DFT results

crystal; symmetry; system; method; remark; result
ordered Ta0.5Nb0.5Ru3; P4/mmm; +0.75% uniaxial strain along [100]; r2SCAN; doubtful; strain energy Es 0.433 meV atom⁻¹
BiSbSe3; Cm; -; LDA; without LO-TO splitting; highest phonon wavenumber at q = 0 (without LO–TO splitting) 205 cm-1